1. MoWO6 (space group Amm2), +1.6% biaxial strain in the (001) plane: HSE06@PBE calculated band gap 2.80 eV
2. Cd4Hg2STe5 (space group P3m1), -2% uniaxial strain along [0001]: GGA-PBE calculated band gap 0.00 eV
3. TiBi<sub>2</sub>PbO<sub>6</sub> (space group R3, No. 146): LDA+U calculated band gap 1.83 eV
4. ZrTaPdZn (space group P4mm): rev-vdW-DF2 calculated band gap 0.00 eV